Simulation summary

With PBEsol, we obtain for Ru substituting for Si in Ba3SiO5 [I4/mcm] (1 in 4) (remark: doubtful: differences from other cells or methods may come from unequal k-meshes, smearings or other settings) a highest spin magnetic moment among all atomic sites of 0.903 Bohr magnetons.
Calculations on monoclinic NaCuMnSe2 [Cm, No. 8] with PBEsol yield a highest spin magnetic moment among all atomic sites of 3.896 Bohr magnetons.
With HLE16, we obtain for orthorhombic BaSr2LaRuZnO8 [Amm2, No. 38] a highest spin magnetic moment among all atomic sites of 2.077 Bohr magnetons.
With TM, we obtain for monoclinic CaCdFe2Ge4O12 [C2, No. 5] a highest spin magnetic moment among all atomic sites of 0.015 Bohr magnetons.